DFT results

crystal & theory & remark & result \\
\hline
individual He atom on a defect-free, free-standing trigonal prismatic (1H) MoSe$_{2}$ monolayer & rev-vdW-DF2 on r²SCAN+rVV10 geometries & r2SCAN+rVV10 missed its lab check on the few such cases measured; partly strain, at r2SCAN+rVV10's lattice constant & relative energy of the membrane-crossing TS (free gas + sheet = 0) 4.55 eV; energy difference between the permeation transition state and the physisorbed state 4.56 eV; overall permeation barrier measured from the well inside the opening 0.080 eV \\
one H$_{2}$O molecule on a free-standing h-BN monolayer with a four-atom, N-centred triangular pore, each of the 6 pore-edge atoms saturated by one H & HSE06-D3(BJ) on r²SCAN+rVV10 geometries & r2SCAN+rVV10 missed its lab check on the few such cases measured; partly strain, at r2SCAN+rVV10's lattice constant & relative energy of the membrane-crossing TS (free gas + sheet = 0) 0.59 eV; energy difference between the permeation transition state and the physisorbed state 0.95 eV \\